D019 WCo<sub>3</sub> (P6<sub>3</sub>/mmc) by DFT (LDA) → DOS near E<sub>F</sub> (about ±0.4 eV) 0.877 states/eV per atom, spin polarisation near the Fermi level -2.77 %, maximum local spin moment 0.151 μ_B
La<sub>2</sub>Cu<sub>5</sub>PdAl (Cm) by DFT (r2SCAN) → DOS near E<sub>F</sub> (about ±0.4 eV) 0.546 states/eV per atom
RuCo<sub>3</sub>Si<sub>8</sub> (Fmmm), Au at the Co position (site 2 of 2), substitution level 1/6 by hybrid DFT (HSE06) → DOS near E<sub>F</sub> (about ±0.4 eV) 0.239 states/eV per atom
Mo2V2S7Se (P1), Bi substituting for Mo (next to 5 S and 1 Se), 1 in 4 by DFT (LDA) → DOS near E<sub>F</sub> (about ±0.4 eV) 0.513 states/eV per atom
Sr<sub>3</sub>Cu<sub>2</sub>O<sub>5</sub> (Immm), F at the O position (site 2 of 3), substitution level 1/25 by hybrid DFT (HSE06) → DOS near E<sub>F</sub> (about ±0.4 eV) 0.145 states/eV per atom
MAX-phase V<sub>2</sub>GaC by DFT (PBEsol) → DOS near E<sub>F</sub> (about ±0.4 eV) 0.559 states/eV per atom
YIr3 (C2/m), neutral H interstitial, 36-atom cell by BEEF-vdW → DOS near E<sub>F</sub> (about ±0.4 eV) 0.867 states/eV per atom
Co2GaGe2 (P-3m1), neutral Ga interstitial, 30-atom cell by DFT (PBEsol) → DOS near E<sub>F</sub> (about ±0.4 eV) 0.384 states/eV per atom
Sc7Hf2 (P-31m), Y substituting for Sc (next to 2 Hf and 10 Sc), 4.76% Y by hybrid DFT (HSE06) → DOS near E<sub>F</sub> (about ±0.4 eV) 1.123 states/eV per atom
Ti<sub>2</sub>OF<sub>5</sub> (Imm2), S at the O position, substitution level 1/4 by optB88-vdW → DOS near E<sub>F</sub> (about ±0.4 eV) 0.434 states/eV per atom, spin polarisation near the Fermi level 59.93 %, M<sub>tot</sub> per cell 3.973 μ_B, maximum local spin moment 0.517 μ_B
TaNb<sub>2</sub>AlB<sub>8</sub> (P6/mmm), C at the B position (site 2 of 2), substitution level 1/32 by DFT (PBEsol) → DOS near E<sub>F</sub> (about ±0.4 eV) 0.259 states/eV per atom
Sr<sub>5</sub>Al<sub>5</sub>Sn (P-6m2), neutral B interstitial defect, 44-atom simulation cell by DFT (LDA) → DOS near E<sub>F</sub> (about ±0.4 eV) 0.397 states/eV per atom